Calculated properties

Y5PtSb2 (Pnma) / r2SCAN+rVV10 / mean Y Bader volume: 18.7 Å³ / mean Pt Bader volume: 39.9 Å³ / mean Sb Bader volume: 41.6 Å³
Sr-Pt-In compound SrPt₃In₃ (P6₃/m) / r²SCAN / mean Sr Bader volume: 17.8 Å³ / mean Pt Bader volume: 25.7 Å³ / mean In Bader volume: 23.8 Å³
LiIn₅O₈ (lithium indium oxide) (F-43m) / r²SCAN / mean Li Bader volume: 3.5 Å³ / mean In Bader volume: 12.4 Å³ / mean O Bader volume: 14.9 Å³
PaPuO₄ (protactinium plutonium oxide) (R-3m) / r2SCAN+U / mean Pa Bader volume: 15.0 Å³ / mean Pu Bader volume: 17.2 Å³ / mean O Bader volume: 12.4 Å³
Ba₄Sb₄Se₁₁ (Pnnm) / r2SCAN+rVV10 / mean Ba Bader volume: 27.6 Å³ / mean Sb Bader volume: 24.6 Å³ / mean Se Bader volume: 33.4 Å³
Ta₄Nb₂Ga₃C₃ (tantalum niobium gallium carbide) (C2/c) / r²SCAN / mean Ta Bader volume: 13.8 Å³ / mean Nb Bader volume: 13.5 Å³ / mean Ga Bader volume: 18.7 Å³ / mean C Bader volume: 11.0 Å³
BaSrMn₂O₅ (barium strontium manganese oxide) (P4/mmm) / r2SCAN+U / mean Ba Bader volume: 20.9 Å³ / mean Sr Bader volume: 15.3 Å³ / mean Mn Bader volume: 9.4 Å³ / mean O Bader volume: 12.7 Å³
Tl₃WBr₆ (thallium tungsten bromide) (P2₁/c) / r2SCAN+U+rVV10 / mean Tl Bader volume: 31.3 Å³ / mean W Bader volume: 16.3 Å³ / mean Br Bader volume: 35.5 Å³
BaCo₂O₄ (barium cobalt oxide) (Pmmn) / r2SCAN+U / mean Ba Bader volume: 24.8 Å³ / mean Co Bader volume: 7.3 Å³ / mean O Bader volume: 11.7 Å³
Pd-Au-In compound Pd₁₂AuIn₃ (P4/mmm) / r²SCAN / mean Pd Bader volume: 16.1 Å³ / mean Au Bader volume: 17.4 Å³ / mean In Bader volume: 14.5 Å³
Ta-Ni-Cu compound TaNi₅Cu₂ (I4/mmm) / r²SCAN / mean Ta Bader volume: 12.2 Å³ / mean Ni Bader volume: 11.4 Å³ / mean Cu Bader volume: 11.1 Å³
Fr₃LaNb₂O₈ (francium lanthanum niobium oxide) (P-3m1) / r²SCAN / mean Fr Bader volume: 39.8 Å³ / mean La Bader volume: 19.1 Å³ / mean Nb Bader volume: 11.5 Å³ / mean O Bader volume: 19.2 Å³
RbNaSiS3 (P-1) / r2SCAN+rVV10 / mean Rb Bader volume: 27.8 Å³ / mean Na Bader volume: 10.1 Å³ / mean Si Bader volume: 5.9 Å³ / mean S Bader volume: 36.5 Å³
ZnH₂C₄O₄ (C2/c) / r²SCAN / mean Zn Bader volume: 11.0 Å³ / mean H Bader volume: 5.2 Å³ / mean C Bader volume: 8.2 Å³ / mean O Bader volume: 16.4 Å³
Mg-Pd-Au compound MgPd₃Au₂ (Cmmm) / r²SCAN / mean Mg Bader volume: 5.4 Å³ / mean Pd Bader volume: 18.0 Å³ / mean Au Bader volume: 18.2 Å³
La₄PTe₂Se (P2/m) / r2SCAN+rVV10 / mean La Bader volume: 23.9 Å³ / mean P Bader volume: 32.8 Å³ / mean Te Bader volume: 42.1 Å³ / mean Se Bader volume: 33.2 Å³